Simulation summary

Within GGA-PBEsol, a 2D sheet of GaB₃N₂P₂ (+1% in-plane uniaxial strain perpendicular to the shortest lattice vector) is found to have a calculated band-gap energy of 1.47 eV.